formula & symmetry & case & functional & remark & result \\
\hline
ordered ZrTa$_{0.5}$Nb$_{0.5}$Ni$_{2}$Ge$_{4}$ & I4mm & - & HISS & doubtful: it includes the strain energy of another functional's geometry & ΔE$_{mix}$ vs. P4mm ZrNbNi$_{2}$Ge$_{4}$ and P4mm ZrTaNi$_{2}$Ge$_{4}$ 29.08 meV atom⁻¹ \\
Ti$_{2}$NbSn & Fm$\bar{3}$m & In replacing Sn (InSn), 1 in 8 & PET-OMAD-S (machine-learned potential) & - & energy of substitution 0.62 eV \\